Simulation summary

## ordered In1.5Ga0.5S3 (space group R3), -0.75% uniaxial deformation along [11-20]
PBE results
unit cell dimension a: 6.559 Å
unit-cell edge length c: 17.63 Å
D_calc: 4.626 g/cc
average distance from each atom to its closest neighbor: 2.519 Å
minimum first-shell distance around Ga: 2.438 Å
longest Ga–X distance (X = first-shell neighbor): 2.596 Å

## SiO2 (space group Ima2), +2% uniaxial deformation along [100]
PBEsol results
unit cell dimension a: 10.06 Å
unit-cell parameter b: 8.472 Å
unit-cell edge length c: 5.126 Å
D_calc: 1.827 g/cc
average distance from each atom to its closest neighbor: 1.617 Å
minimum first-shell distance around O: 1.610 Å
lab value: unstrained SiO2 (hexagonal): density 2650 kg/m³ (298 K)

## Zn5S2SeTe2 (space group I-4m2)
PBE results
unit cell dimension a: 4.116 Å
unit-cell edge length c: 28.78 Å
D_calc: 4.939 g/cc
average distance from each atom to its closest neighbor: 2.485 Å

## Ba2ZrRuO6 (space group Fm-3m)
PBE results
unit cell dimension a: 8.263 Å
D_calc: 6.628 g/cc
average distance from each atom to its closest neighbor: 2.211 Å
minimum first-shell distance around Ru: 2.023 Å
longest Ru–X distance (X = first-shell neighbor): 2.023 Å